Calculations on a (100)-oriented surface of In3Zn2 in #127 (t_film = 10.8 Å) with DFT (PBEsol) yield a work function Φ of 4.16 eV.